DFT results

According to r²SCAN, Al at the coincidence-lattice interface between Ir(111) and Si-terminated 3C-SiC(111) (most stable solute position, Γ = 1/0.77 atoms/nm², 4:3 interface supercell, twisted by 30°, SiC lattice strained 1.9% and 1.9%) (remark: an idealized interface, with no sites tried inside the SiC) has a nearest Ir neighbour distance from the Al solute of 2.59 angstrom, a nearest C neighbour distance from the Al solute of 2.87 angstrom, a nearest Si neighbour distance from the Al solute of 3.01 angstrom, a Bader charge on the Al solute atom of 2.25 e and a Voronoi cell volume of the Al solute of 14.8 Å3.
According to r²SCAN, Ir (fcc) sigma-9 (114)[1-10] symmetric tilt boundary containing Al (most energetically favourable site, 1 impurity atom per 1.25 nm²) has a nearest Ir neighbour distance from the Al solute of 2.55 angstrom, a Bader charge on the Al solute atom of 2.26 e and a Voronoi cell volume of the Al solute of 15.0 Å3.